DFT results

Crystal	Symmetry	Case	experimental value	Method	Remark	Result
amorphous In-Ga oxide (In:Ga = 1:2)	-	In atom (neighbours O at 2.15, 2.15, 2.16, 2.20, 2.21 and 2.63 Å; nearest metal Ga at 3.13 Å; 4.08 Å from the defect) at an O vacancy holding one H (charge 0; as H on metal; the missing O was bonded to 2 In and 1 Ga; nearest metals Ga at 1.6 Å, In at 2.2 Å, In at 2.7 Å, Ga at 3.1 Å and Ga at 3.4 Å)	-	HSE06 on r2SCAN geometries	a learned potential made the glass; this form is never the stable one in HSE06	net s spin on the atom (in its PAW sphere) 0.004 electrons; net p spin on the atom (in its PAW sphere) 0.000 electrons; net d spin on the atom (in its PAW sphere) 0.001 electrons
homogeneous gas-phase protolytic reaction between ZrCl₄ and N₂H₄ producing Zr(NH₂NH)Cl₃ and HCl	-	-	-	transition-state theory with Eckart tunneling on ωB97M-V//ωB97X-D3(BJ)	this method missed its lab check on rates	log10 of the reaction probability per collision (100 °C, high-pressure limit) -6.0; log10 of the reaction probability per collision (200 °C, high-pressure limit) -5.6; log10 of the reaction probability per collision (300 °C, high-pressure limit) -5.3; log10 of the reaction probability per collision (400 °C, high-pressure limit) -5.0
bare (110) face of RuAl	-	surface Ru atom (bonded to 6 Al and 4 Ru, and to N of the adsorbate; 0.2 Å above the adsorbate-free surface's top heavy atom) beside intact adsorbed NMe3, adsorbed at an areal density of 1.00/nm²	-	r2SCAN ΔSCF on r2SCAN+rVV10 geometries	its lab check passed, but had no case like this	core-level Ru 3d5/2 binding-energy shift (relative to the substrate's own line) 0.19 eV; initial-state part of the Ru 3d5/2 shift (relative to the substrate's own line) 0.32 eV; final-state (screening) part of the Ru 3d5/2 shift (relative to the substrate's own line) -0.13 eV
initially bare Ge(100), with buckled dimers (p(2×2)), after adsorbing 1.6 H per nm²	-	removal of one surface atom as GeH2(g), 1.28 nm² cell	-	RPBE//r2SCAN+rVV10	not checked against measurements; an upper bound	removal energy (at the easiest site found, with any ligands taken from the surface) 3.50 eV
bare Ru(0001) following fluorine adsorption, 7.9 × 10¹⁴ cm⁻² F added	-	reaction 1/2 F2(g) → F(surface), 0.76 nm² surface cell	-	RPBE//r2SCAN+rVV10	r2SCAN+rVV10 missed its lab check	mean reaction energy (from zero up to this coverage) -2.67 eV; mean reaction energy (from 5.3 per nm² up to this coverage) -2.60 eV
non-crystalline In-Zn oxide of metal composition In:Zn = 1:5	-	O atom (bonded to 1 In and 3 Zn at 2.01 to 2.12 Å), melt-quench model no. 2, without defects	-	LAK on r2SCAN geometries	such values missed their lab check; a learned potential made the glass; the sign means little, as η is near 1	quadrupole coupling C_Q of ¹⁷O -2.81 MHz
isolated neutral K–Rb atom pair	-	most stable electronic state found, E = 0 for the dissociated atoms	-	scalar-relativistic ωB97M-V	not checked against measurements	interaction energy (2 Å apart) 5.456 eV; interaction energy (2.2 Å apart) 2.850 eV; interaction energy (2.4 Å apart) 1.474 eV; interaction energy (2.6 Å apart) 0.712 eV; interaction energy (2.8 Å apart) 0.250 eV; interaction energy (3 Å apart) -0.060 eV
suspended 6-cation-layer-thick TiO₂ membrane cut parallel to the (112) plane of anatase (I41/amd)	-	adsorbate-free	-	r2SCAN+rVV10	not checked against measurements	mean bond length in cation layer 1 (counted from the surface, mean of both faces) 1.855 Å; mean bond length in cation layer 2 (counted from the surface, mean of both faces) 1.938 Å; mean bond length in cation layer 3 (counted from the surface, mean of both faces) 1.944 Å
wurtzite AlN	P6₃mc	O_N-Hᵢ complex, charge +1, spin 1/2, about Cs symmetry, nucleus: Al with 4 N at 1.88 to 1.90 Å, 3.96 Å from the atom with the most spin, mean of 2 alike	-	PBEsol on HSE06 geometries	this charge is never the stable one; the isotropic part lacks core polarization	isotropic ²⁷Al hyperfine coupling a 30.3 MHz; axial ²⁷Al hyperfine coupling b (A∥ = a + 2b) 3.28 MHz
wurtzite Al₀.₇₅Sc₀.₂₅N alloyed with Ga at 16.7% of the cation sites	-	(0001) film, ε_xx = ε_yy = +3%, single SQS cell (Al₂₈Sc₁₂Ga₈N₄₈)	-	r2SCAN	not checked against measurements	lattice constant a 3.328 Å; lattice constant c 4.909 Å
Co_2 cluster on an h-BN monolayer	-	most favorable lying-down configuration	-	r2SCAN+rVV10	-	shortest Co-Co distance within the cluster 2.19 Å; shortest distance to a surface N atom 2.14 Å; net Bader charge on the cluster 0.20 e; net Hirshfeld spin moment on the cluster 4.0 μB; adhesion energy against the free cluster frozen in this shape (positive if bound) 0.77 eV
tantalum incorporated at one Si lattice site 4.1 Å beneath the NbSi₂(101̄2) surface (Si-terminated)	-	-	-	RPBE on rescaled rev-vdW-DF2 geometries	the same calculation in rev-vdW-DF2 missed its lab check on pure metals	substitution energy (Ta taken from solid Ta, Si returned to solid Si) 1.77 eV
Mo	Im3̄m	step edge parallel to [011̄] (vicinal tilt toward (111)) between (211) terraces, obtained from the unreconstructed stepped (855) surface with single-layer steps and 11.7 Å terraces	-	LDA on rescaled PBEsol geometries	the same calculation in r2SCAN+rVV10 missed its lab check; depends on the convention for the terraces' area, here their perpendicular projection	step formation energy per period 351 meV; step formation energy per length 79.7 meV/Å
near-interfacial V_O defect with one N atom added, a-Al₂O₃ on a-InGaZn₄O₇	-	0.1 Å into the a-Al₂O₃ from interface 1	-	r2SCAN	one site in one model; not checked against measurements	binding energy (positive if bound) relative to a free N atom (charge +1 before and after) 4.34 eV; binding energy (positive if bound) relative to a free N atom (charge 0 before and after) 4.93 eV
a-InGaZnO (In:Ga:Zn = 10:1:1)	-	In atom (bonded to 6 O at 2.17 to 2.28 Å), melt-quench model no. 2, without defects	-	r2SCAN with semicore states	such values missed their lab check, which had only other elements; a learned potential made the glass	quadrupole coupling C_Q of ¹¹⁵In -157 MHz
reaction OsOCl₄(g) → OsCl₄(g) + O(g)	-	-	-	ωB97M-V//ωB97X-D3(BJ)	not checked against measurements; a ground state's spin is unsure	bond dissociation energy at 0 K 4.46 eV
atomic F adsorbed on fluorinated monoclinic HfO2(001), with 7.6 bridging F per nm²	-	areal density of adsorbates: 0.95 nm⁻²	-	ωB97M-V//r2SCAN+rVV10	not checked against measurements; one of several forms of this termination; the surface is metastable, as it has a lower form	adsorption energy (negative if bound) -2.08 eV; adsorption energy (against half a free F2 molecule) -1.26 eV
N on O's site in amorphous In-Ga-Zn oxide (In:Ga:Zn = 2:1:1)	-	at an O site originally bonded to Zn at 1.97 Å, In at 2.16 Å, In at 2.18 Å, In at 2.26 Å	-	HSE06	a learned potential made the glass; not checked against measurements, and a related check on crystals missed; a single hole may be bound too weakly; one site in one model	effective correlation energy U 0.04 eV
antimony-doped SiGe (F-43m) with a dopant concentration of 3.7×10²⁰ atoms/cm³ (1.56% of the silicon replaced)	-	non-SOC calculation, ordered alloy host at its undoped r2SCAN lattice constants, periodic neutral impurity array	-	LAK on r2SCAN geometries	not checked against measurements	shift of the valence band edge on doping (aligned at the host's cores) -0.020 eV; spectral weight kept by the valence band edge 100 %; share of the valence band edge on Sb 1.2 %; shift of the conduction band edge on doping (aligned at the host's cores) -0.034 eV; spectral weight kept by the conduction band edge 99 %; share of the conduction band edge on Sb 3.0 %
oxyvanite (V₃O₅)	-	-	V3O5 (P2/c): formation enthalpy = -1933 kJ/mol (298 K)	optB88-vdW//rev-vdW-DF2	not checked against measurements; open d shells are described poorly without a U	formation energy -2.58 eV/atom
amorphous SiO2 of low density	-	one CO molecule, at one cell's bottleneck, in a ring of 8 Si and 8 O atoms, centred 2.4 Å from the nearest atom of the undisturbed glass, closest contact C to O 2.61 Å, at the transition state	-	r2SCAN+rVV10	the glass is a bond-switching model	Bader charge of the molecule -0.02 e; bond length in the molecule 1.139 Å; largest displacement of an atom of the glass 0.38 Å; strain energy of the glass 0.22 eV
non-crystalline In-Zn oxide of metal composition In:Zn = 1:1	-	O atom (bonded to 3 In and 1 Zn; 2.97 Å from the defect) at an O vacancy holding one H (charge +1; as H on metal; the missing O was bonded to 3 In and 1 Zn; nearest metals In at 2.0 Å, In at 2.3 Å, In at 2.5 Å, Zn at 2.6 Å and Zn at 2.6 Å)	-	r2SCAN	not checked against measurements; a learned potential made the glass; without the cell's charged background, about 0.2 eV higher per unit of positive charge; with the core hole its sign may differ	initial-state O 1s binding-energy shift (relative to its element's mean in the defect-free film) -0.22 eV; initial-state O 1s binding-energy shift (relative to the same atom without the defect) -0.22 eV
alpha-Al2O3	R-3c	Li on Al's site	-	DD-RSH-CAM	-	emission width at 300 K (electron capture at charge -1) 0.89 eV
isolated neutral Kr–Ba atom pair	-	lowest electronic state found, unrestricted calculation	-	scalar-relativistic r2SCAN	-	net number of unpaired spins (1.6 Å apart) 2; net number of unpaired spins (1.8 Å apart) 0.00; net number of unpaired spins (2 Å apart) 0.00; net number of unpaired spins (2.2 Å apart) 0.00; net number of unpaired spins (2.4 Å apart) 0.00; net number of unpaired spins (2.6 Å apart) 0.00